Calculations on conduction-band electrons in cubic GaP with HSE06 + SOC yield a Seebeck coefficient at 900 K (doping 1e+18 per cm³) of -679 μV/K, a Seebeck coefficient at 900 K (doping 1e+19 per cm³) of -482 μV/K, a Seebeck coefficient at 900 K (doping 1e+20 per cm³) of -289 μV/K and a Seebeck coefficient at 900 K (doping 1e+21 per cm³) of -137 μV/K.

With r2SCAN+U, we obtain for CuCoPdO4 (Imma) a rms displacement along one axis at 0 K (Cu) of 0.045 Å, a rms displacement along one axis at 0 K (Co) of 0.033 Å, a rms displacement along one axis at 0 K (Pd) of 0.029 Å and a rms displacement along one axis at 0 K (O) of 0.049 Å.

With r2SCAN, we obtain for Cs2Pt intermetallic (No. 194) a static dielectric constant of 26.

With r2SCAN + SOC, we obtain for conduction-band electrons in ordered Zr0.75Ti0.25O2 (No. 121) a Seebeck coefficient at 300 K (doping 1e+18 per cm³) of -697 μV/K, a Seebeck coefficient at 300 K (doping 1e+19 per cm³) of -498 μV/K, a Seebeck coefficient at 300 K (doping 1e+20 per cm³) of -301 μV/K and a Seebeck coefficient at 300 K (doping 1e+21 per cm³) of -121 μV/K.